crystal & symmetry & method & remark & effective mass of electrons [m_e] \\
\hline
PbSn$_4$O$_9$ & C2 & r2SCAN+rVV10 & - & 1.40 \\
CsCdP & P4/nmm & r2SCAN & - & 0.27 \\
Pb5S4Te & C2/m & HSEsol & doubtful & 0.15 \\
CsMgBeCl$_5$ & P1 & PBEsol & - & 0.44 \\
Ag$_2$H$_6$N$_2$IBr & Pm & r2SCAN & - & 0.38 \\
ordered LiMg$_{0.5}$Zn$_{0.5}$N & R3m & rMS-RPBEl & - & 0.17 \\
sodium hexafluorozirconate(IV) & P$\bar{3}$1m & vdW-DF3-opt2 & doubtful & 6.08 \\
ordered Mg$_{0.5}$Zn$_{0.5}$SiSb$_2$ & I$\bar{4}$ & N12 & doubtful & 0.16 \\